{"formula": "reaction Mo(PhMe)2(g) + 14 O2(g) → Mo(s) + 14 CO2(g) + 8 H2(g)", "xc": "ωB97M(2) with measured sublimation enthalpies", "remark": "the same calculation in ωB97M-V missed its lab check", "change in enthalpy on reaction, ΔH, at 298 K [eV]": -58.22}
{"formula": "C6H6 adsorbed on the Ru(10-15) surface", "xc": "rev-vdW-DF2", "shortest C–Ru bond length between adsorbate and surface [Å]": 2.15, "d_max(C-C) within the adsorbate [Å]": 1.47}
{"formula": "amorphous In-Ga-Zn-O (In:Ga:Zn = 3:1:1)", "case": "In atom (bonded to 6 O; 3.84 Å from the defect) at an O vacancy (charge 0; the missing O was bonded to 3 In and 1 Ga; nearest metals In at 1.7 Å, Ga at 1.7 Å, In at 2.6 Å, In at 2.8 Å and In at 3.5 Å)", "xc": "r²SCAN", "remark": "not checked against measurements; a learned potential made the glass; with the core hole its sign may differ", "In 1s XPS binding energy shift (initial-state approximation) referenced to the mean of all In sites in the defect-free film [eV]": -0.14, "initial-state ΔBE(In 1s) vs. the same atom without the defect [eV]": -0.01}
{"formula": "amorphous In-Ga-Zn oxide (In:Ga:Zn = 1:3:6)", "case": "Zn atom (bonded to 4 O; 2.92 Å from the defect) at an O vacancy (charge +2; the missing O was bonded to 1 In and 2 Zn; nearest metals In at 2.3 Å, Zn at 2.6 Å, Zn at 2.9 Å, Zn at 2.9 Å and Zn at 3.1 Å)", "xc": "HSE06 on r²SCAN geometries", "remark": "such values missed their lab check; a learned potential made the glass", "C_Q (e²qQ/h) of ⁶⁷Zn [MHz]": -21.9}
{"formula": "polar orthorhombic (Pca21) HfO2 with Mg on 3.12% of the cation sites and compensating vacancies on 1.56% of the O sites", "case": "(001) film at 0% biaxial strain, one quasi-random Hf31MgO63 cell, lowest unconstrained path found for polarization reversal in 32 formula units", "xc": "DFT-LDA", "remark": "not checked against measurements; the path passes a structure below both polar states", "polarisation switching barrier [meV per formula unit]": 33.2}
{"formula": "the reactant complex of the gas-phase ligand exchange SiH3N(CH3)2 + AlH(CH3)2 → SiH4 + Al(N(CH3)2)(CH3)2", "case": "singlet", "xc": "ωB97X-D3(BJ)", "Si–N distance (bond broken in the reaction) [Å]": 1.79, "Si-N Mayer bond order (bond broken by the reaction)": 0.88, "Al–H distance (bond broken in the reaction) [Å]": 1.62, "Al-H Mayer bond order (bond broken by the reaction)": 0.90, "separation of the silicon and hydrogen atoms between which the reaction forms a bond [Å]": 2.80, "Mayer bond index of the Si-H bond that the reaction creates": 0.05}
{"formula": "surface reaction Al(CH3)F2(a) → AlF2(a) + CH3(a) over Al-terminated TiAl(110) (γ phase)", "xc": "rev-vdW-DF2", "remark": "this method puts whole depositions too far uphill", "energy change of the surface reaction, each species adsorbed on its own [eV]": 0.60}
{"formula": "gaseous [(InF3)2]⁻", "case": "doublet, rearranged, anion of: indium trifluoride dimer", "xc": "ωB97X-D3(BJ)", "lowest spin population on an individual fluorine atom from Hirshfeld analysis": 0.00, "highest Hirshfeld atomic spin density on any F atom": 0.12}
{"formula": "the aqueous conversion of [ZrF3(OH)(H2O)4] (dodecahedral, singlet) to [ZrF3(OH)(H2O)3] (capped octahedral, singlet)", "case": "balanced by liquid water", "xc": "r²SCAN-D4/SMD//B3LYP-D4 with no outer waters", "remark": "not checked against measurements", "standard Gibbs energy change at 25 °C [kJ/mol]": 2.9}
{"formula": "amorphous SiO2 with 4.1 OH/nm²", "case": "reaction [C2H2N3]* + Hf(NMe2)4 → NMe2* + [C2H2N3]Hf(NMe2)3 (Hf(NMe2)4 = tetrakis(dimethylamido)hafnium) at a full inhibitor layer of 1,2,4-triazole (bound by triazole + OH* → C2H2N3* + H2O; 3.4 per nm²), 1.45 nm² supercell", "xc": "HSE06-D3(BJ)//r²SCAN+rVV10", "remark": "not checked against measurements; one patch of a glass that a learned potential made; the slab has a lower form", "ΔE_r for forming the adsorbed products from the non-interacting reactants [eV]": -1.78, "reaction energy from the separated reactants to the separated products [eV]": -0.76}
{"formula": "gas-phase reaction Ge(vinyl)4 → Ge(vinyl)3 + vinyl", "xc": "ωB97M-V//PBE0-D3(BJ)", "remark": "not checked against measurements", "BDE at 298 K [kJ/mol]": 358.1, "Gibbs free energy of reaction at 298 K and 1 bar [kJ/mol]": 304, "Gibbs free energy of reaction at 500 K and 1 bar [kJ/mol]": 267, "Gibbs free energy of reaction at 700 K and 1 bar [kJ/mol]": 229}
{"formula": "NH2/NH-terminated β-Si3N4(0001) with 6.0 NH2 nm⁻² and 6.0 NH nm⁻²", "case": "F atom (in F4H2MoN; bonded to Mo) of the adsorbed product of the step N-MoF5* + NH3 → N-MoF4(NH2)* + HF (earlier: MoF6 binds at N-H and loses F as HF), surface concentration Γ = 0.67 nm⁻²", "xc": "HSE06 ΔSCF on r²SCAN+rVV10 geometries", "remark": "not checked against measurements; the product may have lower forms; less sure, as electrons probably drifted into a level that the hole pulls down", "F 1s binding energy minus that of F bonded to Mo in gaseous MoF6 [eV]": -6.32}
{"formula": "amorphous Al2O3 bearing 7.2 fluorine atoms per square nanometer", "case": "F atom (bonded to Mo, and to Al of the surface) of intact adsorbed MoF6, surface concentration Γ = 0.90 nm⁻²", "xc": "PBEsol ΔSCF on r²SCAN+rVV10 geometries", "remark": "its lab check passed, but had no case like this; one small patch, and a learned potential made the glass; the surface is metastable, as it has a lower form; at best metastable, as a reacted form is lower; less sure, as electrons probably drifted into a level that the hole pulls down", "F 1s core-level binding energy (CLBE, from the surface's pre-adsorption vacuum level, aligned to one measured peak) [eV]": 693.65}
{"formula": "amorphous In-Ga-Zn-O (In:Ga:Zn = 2:1:2)", "case": "In atom (bonded to 6 O; to 5 O without the defect; 2.70 Å from the defect) at interstitial H (charge +1; as a hydroxyl; nearest metals Zn at 2.5 Å, Zn at 2.5 Å, Zn at 2.5 Å, In at 2.6 Å and In at 2.7 Å)", "xc": "HSE06 on r²SCAN geometries", "remark": "such values missed their lab check, which had only other elements; a learned potential made the glass; the structure isn't a minimum in HSE06", "¹¹⁵In NQCC (C_Q) [MHz]": 214}
{"formula": "ScAl", "sg": "Pm-3m", "case": "Cl on Sc's site", "xc": "LAK + defect scattering theory", "remark": "not checked against measurements; may depend on the cell's size", "dilute-limit defect resistivity per at.% [μΩ cm per at.%]": 48.6}
{"formula": "the gas-phase ion-pair formation e⁻ + SiCl3(OAc) → SiCl3⁺ + OAc⁻ + e⁻", "xc": "PBE0-D3(BJ)//ωB97X-D3(BJ)", "remark": "not checked against measurements", "thermodynamic threshold energy at 0 K [eV]": 9.59}
{"formula": "Si", "case": "N_Si-Au_Si pair, charge +1, spin 1/2, about C1 symmetry, nucleus: Si with 4 Si at 2.35 to 2.39 Å, 5.97 Å from the atom with the most spin", "xc": "r²SCAN on HSE06 geometries", "Voronoi spin population of the atom [electrons]": 0.022}
{"formula": "distorted-rutile NbO2", "sg": "I4_1/a, no. 88", "case": "H_O defect, 16f Wyckoff site, 3 Nb neighbours, mean distance 2.04 Å", "xc": "DD-RSH-CAM", "nearest-neighbour distance d_NN of H (neighbour: Nb), charge +1 [Å]": 1.94, "off-center displacement of H (charge state +1) [Å]": 0.14, "nearest-neighbour distance d_NN of H (neighbour: Nb), charge 0 [Å]": 1.94, "off-center displacement of H (charge state 0) [Å]": 0.15, "nearest-neighbour distance d_NN of H (neighbour: Nb), charge -1 [Å]": 1.91, "off-center displacement of H (charge state -1) [Å]": 0.16}
{"formula": "Hf(BH4)4 crystal", "case": "hypothetical molecular solid isotypic with the zirconium analogue, P-43m, Z(primitive) = 1", "xc": "rev-vdW-DF2", "remark": "this method missed its lab check on differences between like compounds; probably too high, as the crystal has no thermal expansion or disorder; the crystal has an imaginary mode", "molar sublimation entropy Δ_subS_m(298 K, 1 bar) [J/(mol K)]": 155}
{"formula": "the reaction Ti(NH2)I2* → TiI2* + NH2* on N/Ti-terminated TiN(100)", "xc": "optB88-vdW//rev-vdW-DF2", "remark": "this method puts whole depositions too far uphill", "energy change of the surface reaction, each species adsorbed on its own [eV]": 1.24}
{"formula": "amorphous In-Ga-Zn-O (In:Ga:Zn = 1:1:2)", "case": "O atom (bonded to 1 In, 1 Ga and 2 Zn at 1.89 to 2.12 Å), defect-free, melt-quenched sample 6", "xc": "r²SCAN", "remark": "such values missed their lab check; a learned potential made the glass; the sign means little, as η is near 1", "¹⁷O quadrupole coupling constant (C_Q) [MHz]": 2.69, "asymmetry η_Q of the quadrupole coupling tensor": 0.98}
{"formula": "amorphous In-Ga-Zn-O (In:Ga:Zn = 1:3:2)", "case": "O atom (bonded to 1 In, 1 Ga and 1 Zn; 3.23 Å from the defect) at interstitial H (charge -1; as a hydroxyl; nearest metals Zn at 2.4 Å, In at 2.7 Å, Ga at 2.7 Å, Zn at 2.7 Å and In at 2.8 Å)", "xc": "r²SCAN", "remark": "such values missed their lab check; a learned potential made the glass; metals trap two of the electrons, and in HSE06 such forms are almost never as stable as charge +1; includes a lasting rearrangement of the glass", "¹⁷O quadrupole coupling constant (C_Q) [MHz]": 4.06, "asymmetry η_Q of the quadrupole coupling tensor": 0.47}
{"formula": "InGaZnO4", "sg": "P2/m", "case": "interstitial O next to interstitial O, with its cations ordered, in its lowest form at each charge", "xc": "r²SCAN", "remark": "not checked against measurements", "relaxation volume for q = -2, E_F at the VBM [Å³]": 14.6, "relaxation volume at charge -2, Fermi level at the bottom of the conduction band [Å³]": 8.2, "slope of defect formation energy vs. (001) biaxial tensile strain, charge state -2, Fermi level at VBM [meV/%]": -312, "∂E_form/∂ε for [100] uniaxial loading with free lateral relaxation, tensile strain positive, charge -2, Fermi energy at the VBM [meV/%]": -94}
{"formula": "3-layer stack of WSi2N4 in AbBcBbA CaAbAaC AbBcBbA stacking", "case": "stacking sequence read from the bottom up, capital letters denote anions", "xc": "DFT-LDA", "remark": "not checked against measurements; the LDA lacks long-range dispersion", "areal binding energy per interlayer interface [meV Å⁻²]": 9.75}
{"formula": "TiSi2", "sg": "Fddd, no. 70", "case": "isolated 0.64 nm thick (001) slab, a < b < c setting, 3 atomic layers thick, ordered Cl adlayer on the top surface at 5.1 atoms/nm², T = 300 K, transport along [1-10]", "xc": "PBEsol on rescaled r²SCAN geometries", "remark": "not checked against measurements", "ballistic conductance per unit width [G₀/nm]": 4.98, "specific ballistic conductance G_b/A [×10¹⁵ S/m²]": 0.606, "ratio of ballistic conductance per cross-sectional area to that of the bulk": 0.971, "bulk-normalized conductivity (CRTA, same τ as bulk)": 0.452, "ballistic conductance normalised by that of the bare film for the same transport direction": 1.19}
{"formula": "Au", "sg": "Fm-3m", "case": "Si on Au's site at the intrinsic stacking fault on (111)", "xc": "RPBE on rescaled r²SCAN geometries (VASP)", "remark": "not checked against measurements; a lower structure may be missing", "ΔE_seg (site adjacent to the fault plane, nearest position, negative = segregation favored) [eV]": -0.034}
{"formula": "the aqueous cleavage of the Ge-O bond of GeH(GeH3)2-OH (a cluster model of germanium) by HF2⁻", "case": "3 further explicit waters, etchant at 1 mol/L, associative path", "xc": "ωB97M-V/C-PCM//B3LYP-D4", "remark": "this method missed its lab check", "Gibbs free energy of activation ΔG‡ at 25 °C for the greatest climb from the reactants or any previously reached minimum [kJ/mol]": 54.8, "log10 of the pseudo-first-order Eyring rate constant per bond in s⁻¹ at 25 °C and 1 mol/L etchant": 3.2}
{"formula": "gaseous AlCl2(OPh)⁺", "case": "doublet, cation of: dichloro(phenoxo)aluminium", "xc": "ωB97X-D3(BJ)", "minimum center–ligand bond length r(Al–Cl) [Å]": 2.033, "max. central atom-ligand distance d(Al-Cl) [Å]": 2.047, "distance between Al and O [Å]": 1.756, "∠Cl–Al–Cl [degrees]": 131, "smallest chlorine–aluminum–oxygen angle [degrees]": 114, "largest Cl–Al–O bond angle [degrees]": 115}
{"formula": "gaseous AlCl(NMe2)⁻", "case": "singlet, anion of: chloro(dimethylamido)aluminium", "xc": "ωB97X-D3(BJ)", "distance between Al and Cl [Å]": 2.309, "distance between Al and N [Å]": 1.861, "∠Cl–Al–N [degrees]": 99}
{"formula": "an isolated pair of neutral Zn and Rh atoms", "case": "lowest electronic state found, positive if the Rh end is positive", "xc": "scalar-relativistic r²SCAN", "dipole moment function μ(R) at R = 2.2 Å [D]": 0.77}
{"formula": "GaN(10-10) surface with one terminal Ga-F bond per top-layer Ga and one terminal N-H bond per top-layer N", "case": "etch step *NH + HCl(g) → Cl (on 1 Ga) + *NH-H (HCl splitting its H-Cl bond), 0.99 nm² surface cell", "xc": "HSE06-D3(BJ)//r²SCAN+rVV10", "remark": "not checked against measurements", "E_a (from the adsorbed state) [eV]": 2.03, "transition-state energy relative to the separated reactants [eV]": 1.55, "E_a,rev [eV]": 0.60}
{"formula": "Rh(111) surface, no adsorbates or surface termination groups", "case": "reaction RuCp2 → Ru(C5H5)* + C5H5* (dissociative adsorption), 0.99 nm² surface cell", "xc": "rev-vdW-DF2//r²SCAN+rVV10", "remark": "r2SCAN+rVV10 missed its lab check on barriers; a barrierless path may exist; a higher saddle may lie on the way; a lower path may exist; crowded by its periodic images; its electronic state is in doubt; r2SCAN+rVV10's magnetism here may be an artefact; the saddle covers only a later part of the step; the saddle may be that of another motion", "activation energy from the start of the reaction path [eV]": 0.10, "transition-state energy relative to the separated reactants [eV]": -1.52, "E_a,rev [eV]": 0.89, "energetic span δE, max(E_j − E_i) with state j after state i [eV]": 0.10}